DFT results

GeSiCSn (R3m), (11-20) surface, 5.7 Å film by DFT-PBEsol → vacuum work function 4.76 eV
wurtzite SiGe (P63mc) by GW (G0W0 from PBE) → calculated electronic band gap 0.94 eV; vs experimental value: Si0.5Ge0.5 (alloy, amorphous): optical gap 1.45 eV (film, hydrogenated a-Si,Ge:H, about 50 at.% Ge, glow discharge, Tauc plot)
C2HfSi (R3m), (11-20) surface, 4.9 Å thick by PET-OMAD-S (machine-learned potential) → γ_surf 1.74 J/m2
AuInSe2 (R3m), sheet, 3 ML by DFT (LDA) (remark: doubtful) → vacuum work function 4.80 eV
Al3Ga (P21/m) by DFT-PBEsol → average DOS within approximately ±0.2 eV of the Fermi level 0.394 states/eV per atom
C2GaV (P63mc) by DFT-PBE → Debye temperature from elastic wave velocities 498.5 K
AgP2Se6V (C2), sheet, 1L nanosheet by MACE-MPA-0 (machine-learned potential) (remark: doubtful: it includes the strain energy of another functional's geometry) → formation energy -0.27 eV atom⁻¹
AlSe (C2/m), sheet, 1 layer by DFT-r2SCAN → electron affinity (EA) 3.37 eV
fcc Co, (1 1 1) surface, 4.0 Å thick by revPBE → vacuum work function 4.59 eV; vs experimental value: Co (fcc, Fm-3m): work function 5 eV
MoN2W (Imm2), (1 0 0) surface, 4.3 Å thick by DFT-PBE → γ_surf 1.94 J/m2
CMo2NTi2 (Imm2) by PET-OMat-S (machine-learned potential) → VRH shear modulus G 67.94 GPa, Young's modulus (Voigt–Reuss–Hill average) 181.5 GPa
GeP, Si on the P site (site 1 of 3) in a sheet, site fraction 1/18 by MACE-MPA-0+D3(BJ) (machine-learned potential) → substitution energy 0.64 eV
HfIN, Se on the I site in a sheet, site fraction 1/8 by SevenNet-l3i5 (machine-learned potential) → substitution energy 0.21 eV
NiAl5 (C2/m) by MEAM (force field) → volume per atom 14.9 Å³ per atom
Si4TaTi (P21/m), (0 1 0) surface, 3.6 Å thick by DFT (LDA) → vacuum work function 4.43 eV
GeSn (R-3m) by PBEsol+D3 → average DOS within approximately ±0.4 eV of the Fermi level 0.071 states/eV per atom